Computed values

Within r²SCAN+rVV10, one CH4 molecule in a-SiO2 (one amorphous cell, at its Si7O7 ring bottleneck, nearest atom 2.02 Å from the center in the gas-free matrix, minimum penetrant–matrix distance H–O 1.96 Å) (remark: a learned potential made the glass) is found to have a length of the hop over the barrier of 4.8 Å, a largest net move of an atom of the glass in the hop over the barrier of 0.5 Å, a barrier of that single hop from its shallower side (at coarser settings) of 1.17 eV and a barrier of that single hop from its deeper side (at coarser settings) of 1.48 eV.